Calculations on As on Ga's site next to B on Ga's site in zinc-blende GaAs [F-43m] (charge +1, spin 1/2, about Cs symmetry, nucleus: As with 3 Ga at 2.46 to 2.47 Å and 1 As at 2.57 Å, 4.5 Å from the atom with the most spin) with DD-PBE0 on HSE06 geometries yield a C$_{Q}$(⁷⁵As) of 120 MHz and a site spin magnetisation (Voronoi-cell integration) of 0.193 electrons.